Simulation summary

r2SCAN+rVV10 gives an isolated Na atom on unsupported graphene with a carbon divacancy (remark: not checked against measurements) a through-plane migration barrier across the sheet from the landing site of 4.07 eV.

rev-vdW-DF2 with HSE06 band edges predicts that a Mg-for-Sn substitution in tetragonal rutile stannic oxide (using elemental reference phases for the atomic chemical potentials) (remark: not checked against measurements) has a defect formation enthalpy with the Fermi energy at midgap of 1.46 eV and a lowest-formation-energy charge state at midgap of -1 e.

HISS gives O-vacancy defect near the interface of an amorphous Al2O3 film on amorphous SiO2 (layer: amorphous Al2O3, distance from interface 1: 0.6 Å, bonded atoms: 1 Al + 1 Si) (remark: one site in one model; shallow levels aren't counted; a lower structure may be missing) a stable charge state at the VBM of amorphous Al2O3 of 2 e and an equilibrium charge state at E_F = E_C in a-Al2O3 of 0.00 e.

rev-vdW-DF2 predicts that Pt in place of one Si atom 1.5 Å below the Si-terminated IrSi(011) surface (axes b < a < c) (remark: this method missed its lab check on pure metals) has a substitution energy E_sub (Pt on the Si site, elemental solid reference states) of 2.49 eV.

optB88-vdW//PBE0-D3(BJ) gives the gas-phase reaction SiH3OCH3 → SiH3O + CH3 (remark: not checked against measurements) a ΔH_r(T = 298 K) of 372.9 kJ/mol.

CCSD(T)//ωB97X-D3(BJ) predicts that the gas-phase dissociative ionization e⁻ + Si(NMe2)(OH) → Si(OH) + NMe2⁺ + 2 e⁻ (remark: not checked against measurements; a ground state's spin is unsure; the ion is taken intact, though it has a lower isomer) has a thermochemical threshold E_th(0 K) of 13.00 eV.

PBEsol ΔSCF on r2SCAN+rVV10 geometries gives a surface Ti atom (bonded to 7 Si, and to O of the adsorbate; 0.1 Å above the adsorbate-free surface's top heavy atom; one of 2 alike) beside intact adsorbed RuO4 on bare C54-TiSi2(001) (coverage 0.64 per nm²) (remark: its lab check passed, but had no case like this; the thin slab distorts; the surface is metastable, as it has a lower form; partly dissociated, with a bond stretched by over 18%; at best metastable, as a reacted form is lower; a bond of the surface opens) a Ti 2p3/2 core-level shift with respect to the substrate line of 0.75 eV.

r2SCAN on HSE06 geometries gives C on Si's site next to a vacancy of Si in β-Si3N4 (P63/m) (charge 0, spin 1, about C1 symmetry, nucleus: N with 2 Si at 1.63 to 1.64 Å, 2.97 Å from the atom with the most spin) (remark: the ground state is unsure) a ¹⁴N NQCC of -1.02 MHz and a Voronoi spin population of the atom of 0.117 electrons.

RPBE//r2SCAN+rVV10 gives the reaction Mo(NMe2)4 → C8H23MoN4* + H* (by C-H scission; Mo(NMe2)4 = tetrakis(dimethylamido)molybdenum) on bare Mo(110) (1.12 nm² cell) (remark: r2SCAN+rVV10 missed its lab check on barriers; other bonds change too) an E_TS relative to the separated reactants of 0.09 eV.

binary-encounter-Bethe (BEB) theory on Hartree-Fock orbitals with an ωB97M-V threshold gives gaseous TiF4(NHMe2) (name: (dimethylamine)tetrafluorotitanium) (remark: not checked against measurements; Hartree-Fock's electronic state may differ from DFT's) an electron-impact TICS at 12 eV of 0.0711 Å², an electron-impact TICS at 15 eV of 0.325 Å², an electron-impact TICS at 20 eV of 2.00 Å², an electron-impact TICS at 30 eV of 6.35 Å², an electron-impact TICS at 50 eV of 10.9 Å² and an electron-impact TICS at 70 eV of 12.7 Å².

r2SCAN+rVV10 predicts that the reaction O-H* + HfCp2Me2 → O-Hf(C5H5)2Me* + CH4 (HfCp2Me2 = bis(cyclopentadienyl)dimethylhafnium) on hydroxylated (-111) surface of monoclinic ZrO2, with 4.5 bridging OH groups per nm² (1.33 nm² supercell) has a QTAIM charge of the reacting O atom at the transition state of -1.29 e, a QTAIM charge of the reacting H atom at the transition state of 0.48 e, a QTAIM charge of the reacting Hf atom at the transition state of 2.26 e and a QTAIM charge of the reacting C atom at the transition state of -0.41 e.

scalar-relativistic PBE0 predicts that an isolated neutral Li–Rh atom pair (collision treated classically, repulsive wall only, lowest state found, as a function of relative translational energy) (remark: not checked against measurements) has a σ_m at 100 eV of 1.86 Å², a σ_m at 300 eV of 1.00 Å², a σ_m at 1000 eV of 0.445 Å² and a σ_m at 3000 eV of 0.175 Å².

PBE0-D3(BJ)//ωB97X-D3(BJ) gives the gas-phase dissociative ionization e⁻ + Sn(tBu)(NMe2)2 → Sn(tBu)(NMe2)⁺ + NMe2 + 2 e⁻ (remark: not checked against measurements) a thermochemical threshold E_th(0 K) of 7.99 eV.

ωB97M-V//ωB97X-D3(BJ) predicts that the reactant complex (MoOF4 + SiH3OSiOSiH3 → MoO(SiF(OSiH3)2)F3, gas phase) (singlet; second reactant: a molecular model of a twofold Si, which is a silylene; surface modeled: silica) (remark: not checked against measurements) has a ΔH_298 with respect to the isolated reactants of -52.9 kJ/mol.

ωB97M-V//ωB97X-D3(BJ) predicts that the reactant-side complex (gas-phase ligand exchange, SiH2I2 + AlH3 → SiH3I + AlH2I) (total electron spin 0) (remark: not checked against measurements) has a ΔH_298 with respect to the isolated reactants of -33.0 kJ/mol.

ωB97M-V//ωB97X-D3(BJ) predicts that gaseous WH3Cp (remark: a ground state's spin is unsure) has a GS spin multiplicity of 3.

HSE06 gives C on Si's site in alpha-quartz SiO2 (P3221) (charge -1, spin 1/2, about C1 symmetry, nucleus: O with 1 C at 1.33 Å and 1 Si at 1.60 Å, 1.33 Å from the atom with the most spin) (remark: this charge is never the stable one) a smallest-magnitude principal value of the ¹⁷O hyperfine tensor of -73.8 MHz, a ¹⁷O HFC principal value A_ii (second largest in magnitude) of -74.3 MHz, an oxygen-17 hyperfine interaction tensor eigenvalue farthest from zero of -112 MHz and an A_iso^core(¹⁷O) of 7.20 MHz.

LAK ΔSCF on r2SCAN geometries gives the metal atom (of those within 4 Å) whose 1s level changes most at an O vacancy (charge +2) in amorphous In-Ga-Zn-O (In:Ga:Zn = 2:1:3) (remark: not checked against measurements; a learned potential made the glass; some sites include a lasting rearrangement of the glass) a site-to-site variation (1σ) in the Zn 2p core-level shift across the 4 sites where the atom in question is Zn of 0.45 eV.

RPBE predicts that diffusion of the Sc vacancy along the Σ3 (112)[1-10] symmetric tilt grain boundary in L12 Al3Sc (remark: not checked against measurements) has an energy of the defect at the boundary minus that of the same defect in bulk Al3Sc of -0.29 eV.

r2SCAN+SOC + Boltzmann transport with a constant relaxation time predicts that YAuSi (P63/mmc) (r2SCAN structure) (remark: the same calculation in r2SCAN missed its lab check on Hall coefficients for a constant mean free path; the mean Hall coefficient's sign depends on the scattering that is assumed) has an ordinary low-field Hall coefficient R_H for B ∥ a at 295 K (negative for electrons) of 0.711 ×10⁻¹⁰ m³/C, a R_H (ordinary, B → 0, B ∥ c, T = 295 K, negative if electron-like) of 16.0 ×10⁻¹⁰ m³/C and an ordinary Hall coefficient R_0 in the weak-field limit at 295 K, averaged over directions (negative for electron-like carriers) of 5.82 ×10⁻¹⁰ m³/C.

HSE06 on r2SCAN geometries predicts that an O atom (bonded to 2 In and 1 Ga; 2.82 Å from the defect) at an O vacancy (charge 0; the missing O was bonded to 1 In and 2 Ga; nearest metals Ga at 1.4 Å, Ga at 1.7 Å, In at 2.3 Å, Ga at 3.5 Å and Zn at 3.6 Å) in amorphous In-Ga-Zn oxide (In:Ga:Zn = 2:3:1) (remark: such values missed their lab check; a learned potential made the glass) has a nuclear quadrupole coupling constant C_Q of ¹⁷O of 4.99 MHz.

r2SCAN on HSE06 geometries gives interstitial Hf in monoclinic HfO2 (P21/c) (charge +3, spin 1/2, about C1 symmetry, nucleus: O with 4 Hf at 2.03 to 2.29 Å, 4.29 Å from the atom with the most spin) a ¹⁷O nuclear quadrupole coupling e²Qq/h of 1.17 MHz and a Voronoi spin population of the atom of 0.026 electrons.

ωB97M-V//ωB97X-D3(BJ) gives gaseous SiCl3(NHMe2) (name: trichloro(dimethylamine)silicon) (remark: not checked against measurements) an adiabatic electron affinity (anion is a weakly bound complex of fragments) of 2.75 eV.

LAK on r2SCAN geometries predicts that an O atom (bonded to 1 In, 1 Ga and 1 Zn; 3.88 Å from the defect) at an O vacancy (charge +2; the missing O was bonded to 1 In and 2 Ga; nearest metals Ga at 1.9 Å, Ga at 2.2 Å, In at 2.7 Å, Ga at 3.2 Å and Zn at 3.5 Å) in InGaZnO4 (amorphous, low density, 5.24 g/cm³) (remark: such values missed their lab check; a learned potential made the glass) has a nuclear quadrupole coupling constant C_Q of ¹⁷O of 4.55 MHz.